{"formula": "AgGa3B4O12", "sg": "R32", "xc": "HSE06 hybrid DFT", "computed band gap [eV]": 0.16}
{"formula": "Cs2Sc2US6", "sg": "C2/m", "xc": "r2SCAN+rVV10", "absolute value of eQV_zz/h at the scandium nucleus [MHz]": 3.10, "highest Sc NQR frequency [MHz]": 0.664}
{"formula": "NaGaS3", "sg": "P21", "xc": "r2SCAN meta-GGA", "electron effective mass along the b axis [m_0]": 0.51, "effective mass mn* for electrons 17° away from [101] [m_0]": 0.55, "effective mass mn* for electrons 7° away from [10−1] [m_0]": 0.70}
{"formula": "Zn3PtZr", "sg": "P21/m", "xc": "r2SCAN meta-GGA", "interband contribution to ε2 at 0.5 eV": 67, "interband contribution to ε2 at 0.75 eV": 43, "interband contribution to ε2 at 1 eV": 28, "interband contribution to ε2 at 1.25 eV": 24, "interband contribution to ε2 at 1.5 eV": 21, "interband contribution to ε2 at 2 eV": 19}
{"formula": "TaHfN3", "sg": "Pnma", "xc": "r2SCAN meta-GGA", "5d-projected electron count per Hf site in the occupied bands": 2.0, "Hf 5d-band center vs. VBM (occupied states) [eV]": -4.16, "5d-projected electron count per Ta site in the occupied bands": 2.6, "Ta 5d-band center vs. VBM (occupied states) [eV]": -4.40, "2p-projected electron count per N site in the occupied bands": 4.1, "N 2p-band center vs. VBM (occupied states) [eV]": -3.58}
{"formula": "IrAsTe", "sg": "P21/c", "case": "Mössbauer hyperfine parameters of 193Ir", "xc": "r2SCAN meta-GGA", "chemical isomer shift of Ir relative to iridium metal [mm/s]": -0.32}
{"formula": "TiCrYO6", "sg": "Cc", "xc": "r2SCAN+U", "saturation magnetic polarisation Js [T]": 0.11}
{"formula": "Ra2Cd2P3", "sg": "C2/m", "xc": "r2SCAN+rVV10", "smallest phosphorus–phosphorus separation d_min [Å]": 2.27, "Cd–P nearest-neighbor distance [Å]": 2.64, "Ra–P nearest-neighbor distance [Å]": 3.27}
{"formula": "Pu3TlCs4O12", "sg": "I4/mmm", "xc": "r2SCAN+U", "saturation magnetic polarisation Js [T]": 0.096}
{"formula": "Al11PtSr", "sg": "C2/m", "xc": "r2SCAN meta-GGA", "bare intraband plasma frequency ħω_p [eV]": 6.08, "smallest principal value of unscreened ħω_p [eV]": 4.88, "ħω of the lowest plasmon [eV]": 15.24, "LSPR quality factor −ε′/ε″ (λ = 633 nm)": 0.82, "solar absorptance αs (opaque) [%]": 21, "T_lum (film thickness 10 nm) [%]": 12}
{"formula": "GaLa2", "sg": "Pnma", "xc": "r2SCAN meta-GGA", "4p-projected electron count per Ga site in the occupied bands": 2.1, "centre of gravity of the occupied Ga 4p states with respect to the Fermi energy [eV]": -1.43}
{"formula": "YbAuSb", "sg": "P63mc", "xc": "r2SCAN meta-GGA", "Au–Sb nearest-neighbor distance [Å]": 2.79, "Yb–Au nearest-neighbor distance [Å]": 3.05}
{"formula": "C8H6BrNS", "sg": "P212121", "xc": "r2SCAN+rVV10", "electric field gradient Vzz at N [×10²¹ V/m²]": -7.46, "electric field gradient asymmetry η at the nitrogen nucleus": 0.20, "absolute value of eQV_zz/h at the nitrogen nucleus [MHz]": 3.69, "highest N NQR frequency [MHz]": 2.95, "electric field gradient Vzz at S [×10²¹ V/m²]": 16.5, "electric field gradient asymmetry η at the sulfur nucleus": 0.67}
{"formula": "YCoH4", "sg": "Cmcm", "xc": "HSE06 hybrid DFT", "computed band gap [eV]": 1.17}
{"formula": "Nb3B4", "sg": "Immm", "xc": "r2SCAN meta-GGA", "smallest boron–boron separation d_min [Å]": 1.81, "Nb–B nearest-neighbor distance [Å]": 2.37}
{"formula": "SrBa8B6N12", "sg": "Pm-3m", "xc": "r2SCAN meta-GGA", "energy offset between the first and second valence bands [eV]": 0.00}